Simulation summary

[vdW-DF-C09] AgCuSe (space group P4/nmm) (remark: doubtful): average DOS within approximately ±0.2 eV of the Fermi level = 0.084 states/eV per atom